Calculated properties

| Compound | Symmetry | Case | Method | Result |
|---|---|---|---|---|
| cubic Cu$_4$RhTi | F$\bar{4}$3m | - | SevenNet-l3i5 (machine-learned potential) | polycrystalline longitudinal elastic wave velocity v$_l$ 5.615 km s⁻¹; polycrystalline transverse sound velocity 2.658 km s⁻¹; Debye characteristic temperature from elastic data 380.5 K |
| triclinic Au$_2$BaSeSnTe$_3$ | P1 | - | hybrid DFT (HSE06) | computed E$_g$^dir 0.391 eV |
| η-AuSn$_4$ | Ccce | ε_[100] = +2.4%, uniaxial | MS-B86bl | density of states within about 0.2 eV of the Fermi energy 0.457 states/eV per atom |
| La2S2HF | P-6m2 | - | hybrid DFT (HSE06) | computed bandgap 2.88 eV |